First-principles data

With r2SCAN+D4, we obtain for Cs2AgAs [Cmcm] (under biaxial strain of +3% in the (001) plane) a static relative permittivity of 11.8.

Calculations on RbAg2YCl6 [R-3] with SevenNet-l3i5 (machine-learned potential) yield a ΔE_f of -1.55 eV/atom.

With DFT (PBEsol), we obtain for BaHgAsH [P4/nmm] (under biaxial strain of -1% in the (001) plane) a softest optical mode frequency at q = 0 (negative if unstable) of 37.72 cm⁻¹.

Calculations on InAl3P3As [Pmm2] (under biaxial strain of +0.75% in the (001) plane) with SevenNet-l3i5 (machine-learned potential) yield an E_strained − E_unstrained of 0.805 meV atom⁻¹ and a mean in-plane stress σ_∥ (positive = tensile) of 0.751 GPa.

With r2SCAN+D3(BJ)-ATM, we obtain for sphalerite (ZnS) (shear strain of +6.75% between the [110] and [001] directions) a softest optical mode frequency at q = 0 (negative if unstable) of 271.1 cm⁻¹, an average high-frequency dielectric constant of 5.466 and a n_∞ (orientational average) of 2.338. As measured, unstrained ZnS (zincblende, F-43m) has an electronic permittivity of 5.07 and a refractive index of 2.3.

Calculations on Ti4NiPd [P4/mmm] with DFT (PBEsol) yield an incompressibility of 155 GPa.

With DFT (LDA), we obtain for CuAgCdSnS4 [I-4] (remark: doubtful: it includes the strain energy of another functional's geometry) a ΔE_f of -0.44 eV/atom.

Calculations on CaAgCuSi2 [I-4m2] (at 6 GPa) with DFT (r2SCAN) yield an a-axis lattice constant of 4.055 Å, a c of 10.09 Å, a crystallographic density D_x of 5.356 g/cc, a mean nearest-neighbour distance of 2.509 Å, a shortest Ca nearest-neighbour distance of 3.085 Å and a longest center-to-vertex distance in the Ca coordination polyhedron of 3.237 Å.

Calculations on YAgTe2 [P2/m] with DFT (PBEsol) (remark: doubtful) yield an average high-frequency dielectric constant of 11.34, a directionally averaged lattice thermal conductivity κ_L at room temperature of 0.923 W/m-K, a mean κ_lat of the monoisotopic crystal at room temperature of 0.924 W/m-K and a n_∞ (orientational average) of 3.367.

Calculations on Cd2SnSiAs4 [I-42m] (+3.6% uniaxial strain along [100], other dimensions held) with DFT (r2SCAN) yield a softest optical mode frequency at q = 0 (negative if unstable) of 50.71 cm⁻¹.

With rVV10, we obtain for NiGe [P4/nmm] (under biaxial strain of -1.5% in the (110) plane) (remark: without LO-TO splitting) a highest Γ-point phonon frequency of 285 cm⁻¹.

Calculations on H3SBr [R3m] (-1.5% uniaxial deformation along [1-100]) with DD-r2SCANH yield a calculated E_g (direct) of 6.952 eV.

With PBEsol+U, we obtain for Mg2TiO4 [P-3m1] (shear strain of +3% between the [1-100] and [0001] directions) a calculated bandgap energy of 4.39 eV.

Calculations on CsNa2Bi [Pmmn] (at 1.5 GPa) with hybrid DFT (HSE06) yield a calculated bandgap energy of 0.81 eV.

With SevenNet-l3i5 (machine-learned potential), we obtain for BeLiVO4 [I-4] a single-crystal elastic constant C44 of 40.31 GPa, a Poisson's ratio ν_H in the Hill approximation of 0.229, an aggregate compressional wave velocity V_P of 6.045 km s⁻¹, a transverse acoustic velocity v_T in polycrystalline form of 3.586 km s⁻¹ and a Debye temperature from elastic constants of 521.5 K.

With PET-MAD-S 1.6 (machine-learned potential), we obtain for HfSiC2 [P63mc] (at 5 GPa) a volume per atom of 12.7 Å3/atom.

With optB88-vdW, we obtain for half-Heusler NbIrSn a softest optical mode frequency at q = 0 (negative if unstable) of 182.5 cm⁻¹.

Calculations on orthorhombic MgGeN2 [Pna21] with DFT (LDA) (remark: doubtful: it includes the strain energy of another functional's geometry) yield a ΔE_f of -0.90 eV/atom.

With DFT (PBEsol), we obtain for Cd3MgS3Se [R3m] a single-crystal elastic constant C13 of 41.14 GPa, a single-crystal elastic constant C33 of 91.01 GPa, a single-crystal elastic constant C44 of 14.67 GPa, a Poisson's ratio ν_H in the Hill approximation of 0.366, an aggregate compressional wave velocity V_P of 4.238 km s⁻¹ and a transverse acoustic velocity v_T in polycrystalline form of 1.945 km s⁻¹.

With DFT (PBEsol), we obtain for Zn2GaPN4 [I-4] a ΔE_f of -0.54 eV/atom.

Calculations on LiZrPdAl [F-43m] with vdW-DF-cx yield an incompressibility of 122 GPa.

With DFT (PBEsol), we obtain for Co2NiMgN [P4/mmm] a single-crystal elastic constant C13 of 127.0 GPa, a single-crystal elastic constant C33 of 328.5 GPa, a single-crystal elastic constant C44 of 60.34 GPa, a maximum site-projected spin moment of 0.513 Bohr magnetons, a Poisson's ratio ν_H in the Hill approximation of 0.310 and an aggregate compressional wave velocity V_P of 6.649 km s⁻¹.

Calculations on SrCo2Pb2 [I4/mmm] with PBEsol+DMFT yield a calculated bandgap energy of 0.00 eV.

Calculations on HfPt2Se5Te [P3m1] (under biaxial strain of -0.8% in the (0001) plane) with HISS yield a calculated E_g (direct) of 1.528 eV.

Calculations on RbAuSe [Cmcm] (in the unit cell of CsAuSe) with hybrid DFT (HSE06) yield a calculated bandgap energy of 2.57 eV.

With MVS, we obtain for AsSCl [P3m1] (on the lattice of SbSCl) a calculated E_g (direct) of 1.692 eV.

With hybrid DFT (HSE06), we obtain for Mg2AuN [R3m] a calculated bandgap energy of 0.00 eV.

Calculations on MgZn2Se3 [P31m] with PET-OMAD-S+D3(BJ) (machine-learned potential) (remark: without LO-TO splitting) yield a highest Γ-point phonon frequency of 311 cm⁻¹.

With DFT (r2SCAN), we obtain for GaGe2P [I-42d] (remark: without LO-TO splitting) a highest Γ-point phonon frequency of 365 cm⁻¹.

With PET-OMat-S (machine-learned potential), we obtain for CV2 [P-3m1] (+2% uniaxial deformation along [0001]) a softest optical mode frequency at q = 0 (negative if unstable) of 223.4 cm⁻¹.

With MACE-MPA-0 (machine-learned potential), we obtain for V4Cr [R-3m] (+2.25% shear strain between [11-20] and [0001]) (remark: without LO-TO splitting) a highest Γ-point phonon frequency of 293 cm⁻¹.

Calculations on BaAl2Cd2 [I4/mmm] with DFT (PBEsol) yield a DOS within ~0.2 eV of E_F of 0.421 states/eV per atom, a G_Hill of 22.68 GPa, a polycrystalline Young's modulus (Hill) of 59.02 GPa, a single-crystal elastic constant C11 of 84.39 GPa, a single-crystal elastic constant C12 of 16.80 GPa and a single-crystal elastic constant C13 of 42.60 GPa.